1. alpha-quartz silica, Al_Si, 1-in-9 replacement: PW91 net spin moment of the cell 1 μB, largest spin moment on one atom 0.134 μB
2. In3Se2S, sheet: PBEsol+D3(BJ) (remark: doubtful) ionization potential 6.00 eV
3. TiMoN2 (space group P-6m2), C substituting for N, under +0.8% of biaxial strain in the (0001) plane, 5.56% C: PBE density of states within about 0.4 eV of the Fermi level 0.364 states/eV per atom
4. tetradymite-type Sb2SeTe2, V_Se[0], biaxially strained by +2% in the (0001) plane, cell of 35 atoms: PBE+D3(BJ) mean outward shift of the defect site's first shell of neighbours -0.088 Å, largest shift of a host atom 0.089 Å
5. SnGeSSe (space group Pm), V_S[0] (next to 3 Ge), 32-atom simulation cell: rev-vdW-DF2 calculated gap between filled and empty levels 0.124 eV
6. WGeSi (space group I4mm), Ga_Ge, 1-in-9 replacement: PBEsol substitution energy -0.14 eV
7. Mg4SiGe (space group P4/mmm), (101) slab, thickness t = 10.9 Å: PBE electron affinity 2.87 eV
8. TiCrO4 (space group Cmmm), (010) slab, thickness t = 9.7 Å: PBE density of states within about 0.2 eV of the Fermi level 0.331 states/eV per atom, spin polarisation near the Fermi level 100 %, largest spin moment on one atom 2.411 μB
9. covellite copper monosulfide, (0001) slab, thickness t = 13.5 Å: PBE+D4 density of states within about 0.2 eV of the Fermi level 0.225 states/eV per atom
10. chalcopyrite silver indium selenide (space group I-42d): r2SCAN lattice constant a 6.148 Å, lattice constant c 11.88 Å, density 5.630 g/cm³, mean distance to the nearest neighbour 2.621 Å, shortest distance between two atoms 2.610 Å [expt.: a = 6.102, c = 11.69 Å (chalcopyrite, 298 K), density = 5.82 g/cm³ (chalcopyrite, 298 K)]
11. FeSi-type osmium monosilicide: PBEsol (remark: doubtful: it includes the strain energy of another functional's geometry) formation energy -0.40 eV per atom [expt.: formation enthalpy = -65.2 kJ/mol, or -0.338 eV/atom (298 K)]
12. rutile chromium dioxide: SCAN density of states within about 0.4 eV of the Fermi level 0.232 states/eV per atom, spin polarisation near the Fermi level 99.98 %, largest spin moment on one atom 2.253 μB
13. Sn2S3Se (space group P3m1), As_Se, 1-in-4 replacement: PBEsol+D3(BJ) (remark: doubtful: it includes the strain energy of another functional's geometry) substitution energy 1.57 eV
14. Cs3K9In2As6 (space group Pm): PET-OMat-S (machine-learned potential) formation energy -0.39 eV per atom
15. ZnCdTi2O6 (space group R3): HSE06+D3(BJ)-ATM (remark: doubtful: it includes the strain energy of another functional's geometry) energy of mixing from ZnTiO3 and CdTiO3 in the R-3 structure 9.068 meV/atom
16. ScGaAl2O6 (space group R3), H_i[0], vs. pure elements, 40 atoms/cell: MACE-MPA-0 (machine-learned potential) formation energy 0.49 eV
17. CdCl2-type cadmium bromide (space group R-3m), two-dimensional crystal, number of layers: 1: r2SCAN+D3(BJ) cleavage energy 0.19 J/m²
18. In2GaAlAs4 (space group Pmm2): LDA shear modulus (Hill average) 34.33 GPa, Young's modulus (Hill average) 87.95 GPa, Poisson's ratio (Hill average) 0.281, Vickers hardness (empirical estimate) 5.184 GPa, longitudinal speed of sound in a polycrystal 4.633 km/s, transverse speed of sound in a polycrystal 2.558 km/s
19. cubic platinum dibismuthide: r2SCAN+SOC density of states within about 0.4 eV of the Fermi level 0.329 states/eV per atom
20. AlInGa4Sb6 (space group Cm): MACE-MPA-0+D3(BJ) (machine-learned potential) shear modulus (Hill average) 24.01 GPa, Young's modulus (Hill average) 62.64 GPa, highest zone-centre vibration of the computed cell 299.5 cm⁻¹, energy of mixing from InGa2Sb3 and AlGa2Sb3 in the Imm2 structure 2.231 meV/atom
21. LaYNb2O8 (space group C2): HSE06@PBE calculated widest gap near the Fermi level 5.714 eV, calculated gap between filled and empty levels 5.714 eV
22. Al2PAs (space group R3m), V_P[0], 28-atom simulation cell: PBE mean outward shift of the defect site's first shell of neighbours -0.172 Å, largest shift of a host atom 0.561 Å
23. zinc-blende SnGe, (110) slab, 10.8 Å slab, dangling bonds saturated with H: r2SCAN ionization potential 4.55 eV
24. CoRuSi4 (space group Pmmn): MACE-MPA-0 (machine-learned potential) formation energy -0.39 eV per atom